SrAgSeCl (P4/nmm); PBE; elastic modulus C13: 28.24 GPa; elastic modulus C33: 51.01 GPa; elastic modulus C44: 14.87 GPa; ν_VRH: 0.322; polycrystalline longitudinal elastic wave velocity vl: 3.380 km/s; transverse sound velocity vt of the polycrystalline aggregate: 1.734 km/s
molybdenum vanadium selenide (MoVSe4) (P-6m2); PBE (remark: doubtful: it includes the strain energy of another functional's geometry); heat of formation: -0.68 eV/atom
CoNiSi2 (P21); WC (remark: doubtful: it includes the strain energy of another functional's geometry); heat of formation: -0.59 eV/atom
CaZn2P2 (P-3m1), -0.75% biaxial strain in the (11-20) plane; GLLB-SC; me*: 0.32 m0
ordered Hg0.4Mg0.6S0.8Se0.2 (R3m), ε_biax = +2% in the (0001) plane; PBEsol; calculated band gap Eg: 0.24 eV
cadmium tin oxide (CdSn3O4) (P4mm); PBE+D3(BJ); heat of formation: -1.22 eV/atom
beta-Mg3As2 (P-3m1), -1% biaxial strain in the (10-10) plane; PBEsol (remark: doubtful); relative permittivity εr (electronic contribution, averaged over directions): 11.16; n_avg (long-wavelength limit, mean over directions): 3.341
Mn-Fe-Pd compound MnFePd2 (I-4m2), lattice parameters set to MnFeNi2 values; PBE; average distance from each atom to its closest neighbor: 2.512 angstrom; ⟨dNN⟩ (Pd site, 12-fold coordination): 2.557 angstrom
AgAsS2 (R-3m); PBE; lowest Γ-point phonon frequency excluding acoustic modes (imaginary reported as negative): -46.01 cm⁻¹
lithium aluminum iridium oxide (LiAlIr4O8) (F-43m); MACE-MPA-0 (machine-learned potential); lowest Γ-point phonon frequency excluding acoustic modes (imaginary reported as negative): 101.3 cm⁻¹
ordered Hf0.5Zr0.5O2 (Pc); r²SCAN; cell volume per atom: 11.2 Å³ per atom
Ta-Mo compound TaMo (Cmmm); MACE-MPA-0 (machine-learned potential); cell volume per atom: 16.8 Å³ per atom
NaLiAg2In4S8 (C2), +4.5% biaxial strain in the (001) plane; r²SCAN; me*: 0.21 m0
AuGa2 (P4/mmm); r²SCAN (remark: doubtful: it includes the strain energy of another functional's geometry); heat of formation: -0.07 eV/atom
ordered Hg0.25Zn0.75Ba0.5Ca0.5O2 (P4/mmm), ε_[100] = -0.8%, uniaxial; PBE; density of states within about 0.4 eV of the Fermi energy: 0.128 states/eV per atom
GeCoSi (F-43m); PBE; density of states within about 0.2 eV of the Fermi energy: 0.421 states/eV per atom; mean carrier speed at the Fermi energy: 6.577 10⁵ m/s